Simulation summary

## Cu(acac)2 adsorbed on Al-terminated θ-CuAl2(001) precovered with 5.5 CH3 per nm², 1.83 nm² cell, acac: acetylacetonate
rev-vdW-DF2 results
remark: this method missed its lab check on clean surfaces; a bond is so stretched that an adsorbate may be little more than its pieces; the layer rearranges into a higher form than its reference, and a lower one may exist; it may split as it lands
change in adsorbate binding energy from the clean surface (positive = weakened, negative = strengthened): 1.00 eV

## the second intermediate in the aqueous cleavage of the Ge-N bond of Ge(OH)3-NH2 (a cluster model of the oxidised surface of a nitride of Ge) by HF2⁻, 3 further explicit waters, etchant at 1 mol/L, associative path; at this point: adduct
B3LYP-D4/C-PCM results
Ge–N_LG distance (LG: leaving group): 2.054 Å

## gas-phase reaction e + WCl4(OH) → OH⁺ + WCl4 + 2e
r2SCAN-D4//ωB97X-D3(BJ) results
remark: not checked against measurements
E_th (thermochemical, 0 K): 16.60 eV

## H-covered Si(001)-2×1, strained by −3.0% in its plane, reaction SiH4(g) + H* → SiH3* + H2(g) (exchange with a surface group; the molecule's Si atom gives one of its own H atoms to the leaving group, and takes the surface's) at a surface Si atom, 2.22 nm² cell
r2SCAN+rVV10 results
remark: not checked against measurements
adsorption energy prior to reaction, negative for binding: -0.14 eV
E_rxn (separated products vs. separated reactants): -0.16 eV
energy change from separated reactants to products still adsorbed on the surface: -0.20 eV
E_des (product): 0.04 eV

## the gas-phase dissociation BH(OEt)⁺ → BH + OEt⁺ (rearranged)
ωB97M-V//ωB97X-D3(BJ) results
remark: not checked against measurements
0 K dissociation energy: 5.24 eV

## freestanding (110)-oriented film of rocksalt MgO (Fm-3m, 10 cation layers thick), cell: 2×2, cell area: 50 Å², H2O uptake: 3 per face per cell
r2SCAN+rVV10 results
remark: not checked against measurements; sensitive to the arrangement of H
average bond length of OH bonded to 4 cations on the surface with the lower vacuum level: 2.09 Å
mean q_Bader of OH bound to 4 cations (face with lower E_vac): -0.86 e

## gas-phase reaction between SiH2Cl2 and atomic O yielding SiHCl2 and OH by abstraction
ωB97X-D3(BJ) results
new O–H bond length in the second product: 0.98 Å
O-H Mayer BO (bond formed, product 2): 0.99
O Hirshfeld charge (product 2): -0.17 e

## gaseous SbHMe, name: hydrido(methyl)antimony
ωB97M-V//ωB97X-D3(BJ) results
positive-ion energy change on relaxing from the neutral's geometry: -0.03 eV
ΔE for anion relaxation from the neutral equilibrium structure: -0.03 eV